DFT results

When an isolated sheet of Sb<sub>2</sub>SeTe<sub>2</sub> (space group C2/m, #12) (layer number N = 1) is calculated with DFT (LDA), the mean electron mass is 0.10 electron masses. We ran vdW-DF on a (110) film of CaLaCuGa (about 10 Å thick) and found that its density of states within about 0.2 eV of the Fermi level is 0.608 states/eV per atom. When LaIrAl (space group Pnma, #62) is calculated with DFT-PBEsol, the volume is 20.4 Å³ per atom. When Sc substituting for Li in ferroelectric LiTaO3 (space group R3c) (1 in 8) is calculated with r2SCAN+rVV10, the substitution energy is 0.02 eV. We ran DFT (r2SCAN) on the (100) facet of CaCo<sub>2</sub>As<sub>2</sub> (space group P4/nmm, #129) (6.1 Å thick film) (remark: doubtful) and found that its work function is 3.91 eV. We ran DFT (r2SCAN) on neutral antisite Yb on the Al sublattice (Yb<sub>Al</sub>) (14-fold site) in YbCu<sub>4</sub>Al<sub>8</sub> (space group Immm, #71) (supercell size: 26 atoms) (remark: doubtful) and found that its density of states within about 0.4 eV of the Fermi level is 0.899 states/eV per atom. We ran DFT-PBEsol on La<sub>3</sub>Ir<sub>7</sub>Cu<sub>2</sub> (space group C2/m, #12) and found that its density of states within about 0.4 eV of the Fermi level is 0.708 states/eV per atom. When a substitutional Cl impurity at the N site (Cl<sub>N</sub>) in w-BN (4.17% Cl-doped) is calculated with DFT (r2SCAN) (remark: doubtful: the cell's symmetry or starting geometry may have kept it from a lower structure), the net spin moment of the cell is 1.937 μB and the largest spin moment on one atom is 0.158 μB. We ran BEEF-vdW on the (110) facet of Ti<sub>2</sub>NiAu (space group P4mm, #99) (11.1 Å thick film) and found that its work function is 4.55 eV. When a neutral Sn vacancy (V<sub>Sn</sub>) (site 4 of 4) in Sn<sub>4</sub>SiGe<sub>3</sub> (space group Pmm2, #25) (supercell size: 32 atoms, reference: pure elements) is calculated with TM (remark: doubtful: it includes the strain energy of another functional's geometry), the defect formation energy is 0.72 eV. When the (100) facet of Mg<sub>3</sub>SSe<sub>2</sub> (space group Immm, #71) (5.7 Å thick film) is calculated with DFT-PBEsol, the surface energy is 1.01 J/m². We ran DFT (LDA) on the (001) facet of NiCu (space group C2/m, #12) (7.7 Å thick film) and found that its work function is 4.60 eV. We ran r2SCAN+D3(BJ) on the (100) facet of GaAs (space group P4<sub>2</sub>/mnm, #136) (6.9 Å thick film) and found that its electron affinity is 4.20 eV. In the lab, GaAs (F-43m) shows an electron affinity of 4 eV (single crystal, (100) face, photoemission yield spectroscopy). We ran WC on a substitutional Si impurity at the Al site (Si<sub>Al</sub>) (site 1 of 2) in GaAl<sub>3</sub>As<sub>4</sub> (space group I-42m, #121) (sublattice concentration 1/15) (remark: doubtful: it includes the strain energy of another functional's geometry) and found that its substitution energy is 1.62 eV. We ran DFT-PBEsol on the (010) facet of Lu<sub>2</sub>Si<sub>2</sub>O<sub>7</sub> (space group P2<sub>1</sub>/c, #14) (5.3 Å thick film) and found that its surface energy is 1.18 J/m². When the (110) surface of Ti2Al3 (space group P4/m) (13.3 Å film) is calculated with HSEsol, the density of states within about 0.2 eV of the Fermi level is 0.557 states/eV per atom.